Within RPBE//r2SCAN+rVV10, the reaction SiHCl(g) + H* → SiH2Cl* (insertion in a surface bond) at a surface Ge atom next to Si on Si(001) surface with a 2×1 surface unit cell and H termination (surface supercell of 2.36 nm²) (remark: not checked against measurements) is found to have a pre-reaction adsorption energy, negative when bound of -0.18 eV and an energy change on going from the separated reactants to the product of -1.92 eV.
Within r2SCAN+rVV10, the etch step (*O)SiF3 + COF2(g) → *OCOF + SiF4(g) (COF2 breaking the last Si-O back bond; once the site has reacted with 2 HF) on α-cristobalite SiO2(101) surface with a coverage of 4.9 F/nm² (in-plane cell area of 1.63 nm²) (remark: not checked against measurements) is found to have an initial-state adsorption energy E_ad (negative for binding) of -0.43 eV, an energy of reaction for infinitely separated reactants and products of -0.08 eV, a rxn energy (sep. reactants → sep. products, best site found) of -0.26 eV and a reaction energy before product desorption (relative to isolated reactants) of -0.42 eV.
Within ωB97M-V//r2SCAN+rVV10 with a CCSD(T) cluster correction, the reaction Si-H* + SiMe3(NMe2) → Si-NMe2* + SiHMe3 (ligand's swap with surface hydrogen) on Si(100)-(2×1)-H with singly H-terminated dimer atoms (surface supercell of 1.18 nm²) (remark: not checked against measurements) is found to have a pre-reaction adsorption energy, negative when bound of -0.51 eV, an E_rxn (separated products vs. separated reactants) of -0.05 eV, an energy of the adsorbed products relative to the separated reactants, before desorption of -0.41 eV and an E_des (product) of 0.36 eV.
The reaction Hf(NMe2)4 → Hf(NMe2)3* + NMe2* (dissociative adsorption) on adsorbate-free β-Si3N4(0001) (surface supercell of 1.50 nm²) was studied in RPBE//r2SCAN+rVV10 (remark: not checked against measurements), where its pre-reaction adsorption energy, negative when bound equals -2.53 eV.
Within r2SCAN+rVV10, the reaction WF6 → WF5* + F* (dissociative adsorption) on wurtzite-structured ZnO(10-10) with no adsorbates (surface supercell of 1.34 nm²) (remark: not checked against measurements) is found to have a pre-reaction adsorption energy, negative when bound of -2.15 eV and an energy change on going from the separated reactants to the product of -1.94 eV.
The etch step HF(g) → F (on 1 Ti) + H (on 1 Si) (HF breaking its H-F bond) on bare C54-TiSi2(001) (1.57 nm² cell) was studied in RPBE//r2SCAN+rVV10 (remark: not checked against measurements; the surface is metastable, as it has a lower form), where its binding energy of the reactant on the surface before reaction (negative if bound) equals -0.32 eV and its energy change from the separated reactants to the product equals -1.69 eV.
The reaction C-H* + SiMe3(NMe2) → C-SiMe3* + HNMe2 (ligand exchange on a hydrogen-ended surface) on diamond(111), with one H on each top C atom (surface supercell of 0.88 nm²) was studied in ωB97M-V//r2SCAN+rVV10 with a CCSD(T) cluster correction (remark: not checked against measurements), where its pre-reaction adsorption energy, negative when bound equals -0.60 eV, its E_rxn (separated products vs. separated reactants) equals 1.28 eV, its energy of the adsorbed products relative to the separated reactants, before desorption equals 0.86 eV and its E_des (product) equals 0.42 eV.
The reaction MoO2Cl2 → MoO2Cl* + Cl* (dissociative adsorption) on bare Au(111) (1.16 nm² cell) was studied in rev-vdW-DF2//r2SCAN+rVV10 (remark: not checked against measurements), where its pre-reaction adsorption energy, negative when bound equals -0.42 eV and its energy change on going from the separated reactants to the product equals -0.09 eV.
The reaction OH* + EtSH → SEt* + H2O (surface group's replacement) on hydroxylated monoclinic ZrO2(-111), with 4.5 bridging OH per nm² (1.33 nm² cell) was studied in ωB97M-V//r2SCAN+rVV10 (remark: not checked against measurements), where its pre-reaction adsorption energy, negative when bound equals -0.95 eV.
The etch step (*Ge)2(*GeCl)GeCl + HCl(g) → (*Ge)2GeCl2 + *GeHCl (HCl breaking the Ge-Ge dimer bond) on Ge(100)-(2×1), with one Cl on each dimer atom (1.28 nm² cell) was studied in RPBE//r2SCAN+rVV10 (remark: not checked against measurements), where its binding energy of the reactant on the surface before reaction (negative if bound) equals 0.05 eV and its energy change from the separated reactants to the product equals 1.02 eV.
Within r2SCAN+rVV10, the ligand transfer F* + SiCl4 → Cl* + SiFCl3, which hands Cl to a top Ga atom (originally bonded to 5 F) on GaF3(01-12) at its fivefold site (2.01 nm² cell) (remark: not checked against measurements) is found to have a binding energy of the reactant on the surface before reaction (negative if bound) of -0.74 eV, a reaction energy at infinite separation of both reactants and products of -0.59 eV, a ΔE from separated reactants to adsorbed products, prior to desorption of -1.14 eV and a reaction energy of the product desorption step of 0.54 eV.